Calculated properties

r2SCAN run on Ge5Y2 [Pmmn], wavelength: 633, thickness: 10 finished: minimum plasma frequency over polarization directions = 1.65 eV, median-to-maximum ratio of the plasma frequencies along the three principal axes = 0.95, reflectance (633 nm) = 62 %, plasmonic figure of merit −ε′/ε″ at 633 nm = 0.40, L* colour parameter = 81, CIELAB red–green component = 1
PBEsol run on HfNi12Zn3 [Im-3m], wavelength: 633, thickness: 10 finished: minimum plasma frequency over polarization directions = 3.78 eV, median-to-maximum ratio of the plasma frequencies along the three principal axes = 1, reflectance (633 nm) = 65 %, plasmonic figure of merit −ε′/ε″ at 633 nm = 0.30, L* colour parameter = 84, CIELAB red–green component = 0.00
r2SCAN run on Zr3SiN [Cmcm], wavelength: 633, thickness: 10 finished: minimum plasma frequency over polarization directions = 2.32 eV, median-to-maximum ratio of the plasma frequencies along the three principal axes = 0.66, reflectance (633 nm) = 48 %, plasmonic figure of merit −ε′/ε″ at 633 nm = 0.00, L* colour parameter = 74, CIELAB red–green component = 1
r2SCAN run on HgPb2Sb2 [R-3m], wavelength: 633, thickness: 10 finished: minimum plasma frequency over polarization directions = 7.37 eV, median-to-maximum ratio of the plasma frequencies along the three principal axes = 0.95, reflectance (633 nm) = 75 %, plasmonic figure of merit −ε′/ε″ at 633 nm = 1.15, L* colour parameter = 88, CIELAB red–green component = 2
r2SCAN run on CuS8Zr4 [F-43m] finished: minimum plasma frequency over polarization directions = 2.38 eV, median-to-maximum ratio of the plasma frequencies along the three principal axes = 1, integrated solar absorptance A_sol of an optically flat surface = 70 %, daylight transmittance at a film thickness of 200 nm = 0.00 %, plasmonic figure of merit −ε′/ε″ at 555 nm = 0.00, reflectance (555 nm) = 37 %
PBEsol run on Cu4HoNi [P-6m2], wavelength: 555, thickness: 200 finished: minimum plasma frequency over polarization directions = 3.99 eV, median-to-maximum ratio of the plasma frequencies along the three principal axes = 0.69, reflectance (555 nm) = 63 %, plasmonic figure of merit −ε′/ε″ at 555 nm = 0.49, L* colour parameter = 83, CIELAB red–green component = -4
r2SCAN run on SrPt2B [P6222] finished: minimum plasma frequency over polarization directions = 2.21 eV, median-to-maximum ratio of the plasma frequencies along the three principal axes = 0.56, plasmonic figure of merit −ε′/ε″ at 633 nm = 0.14, reflectance (633 nm) = 52 %, ΔR between polarizations at 633 nm = 6 points, avg. imaginary dielectric constant from band-to-band transitions (800–2500 nm) = 30.2
r2SCAN run on BiGeLa [Cmcm], wavelength: 633, thickness: 10 finished: minimum plasma frequency over polarization directions = 1.82 eV, median-to-maximum ratio of the plasma frequencies along the three principal axes = 0.87, reflectance (633 nm) = 51 %, plasmonic figure of merit −ε′/ε″ at 633 nm = 0.00, L* colour parameter = 75, CIELAB red–green component = 3
PBEsol run on Al16Pd3Y4 [P4/mmm], wavelength: 633, thickness: 10 finished: minimum plasma frequency over polarization directions = 2.01 eV, median-to-maximum ratio of the plasma frequencies along the three principal axes = 1, reflectance (633 nm) = 58 %, plasmonic figure of merit −ε′/ε″ at 633 nm = 0.00, L* colour parameter = 82, CIELAB red–green component = -1
r2SCAN run on ThSiTe [I4/mmm] finished: minimum plasma frequency over polarization directions = 1.61 eV, median-to-maximum ratio of the plasma frequencies along the three principal axes = 1, integrated solar absorptance A_sol of an optically flat surface = 56 %, daylight transmittance at a film thickness of 200 nm = 0.00 %, plasmonic figure of merit −ε′/ε″ at 555 nm = 0.00, reflectance (555 nm) = 39 %
r2SCAN run on L10 MnGa [P4/mmm], wavelength: 633, thickness: 10 finished: minimum plasma frequency over polarization directions = 5.56 eV, median-to-maximum ratio of the plasma frequencies along the three principal axes = 0.81, reflectance (633 nm) = 50 %, plasmonic figure of merit −ε′/ε″ at 633 nm = 0.00, L* colour parameter = 77, CIELAB red–green component = -2
r2SCAN run on N4Sc3Ti [Cmmm] finished: minimum plasma frequency over polarization directions = 4.64 eV, median-to-maximum ratio of the plasma frequencies along the three principal axes = 0.97, integrated solar absorptance A_sol of an optically flat surface = 57 %, daylight transmittance at a film thickness of 10 nm = 75 %, plasmonic figure of merit −ε′/ε″ at 633 nm = 0.00, reflectance (633 nm) = 12 %
r2SCAN run on Ag3Sc2 [I4/mmm], wavelength: 633, thickness: 10 finished: minimum plasma frequency over polarization directions = 4.05 eV, median-to-maximum ratio of the plasma frequencies along the three principal axes = 1, reflectance (633 nm) = 48 %, plasmonic figure of merit −ε′/ε″ at 633 nm = 0.06, L* colour parameter = 73, CIELAB red–green component = 1
r2SCAN run on NbO4Ti [Cmmm] finished: minimum plasma frequency over polarization directions = 2.59 eV, median-to-maximum ratio of the plasma frequencies along the three principal axes = 0.84, integrated solar absorptance A_sol of an optically flat surface = 68 %, daylight transmittance at a film thickness of 10 nm = 96 %, plasmonic figure of merit −ε′/ε″ at 633 nm = 0.00, reflectance (633 nm) = 5 %
PBEsol run on rock-salt terbium monotelluride, wavelength: 532, thickness: 10 finished: minimum plasma frequency over polarization directions = 5.99 eV, median-to-maximum ratio of the plasma frequencies along the three principal axes = 1, reflectance (532 nm) = 17 %, plasmonic figure of merit −ε′/ε″ at 532 nm = 0.00, L* colour parameter = 54, CIELAB red–green component = 18
r2SCAN run on B2La4N5 [C2/m] finished: minimum plasma frequency over polarization directions = 1.00 eV, median-to-maximum ratio of the plasma frequencies along the three principal axes = 0.59, integrated solar absorptance A_sol of an optically flat surface = 73 %, daylight transmittance at a film thickness of 10 nm = 66 %, plasmonic figure of merit −ε′/ε″ at 633 nm = 0.00, reflectance (633 nm) = 23 %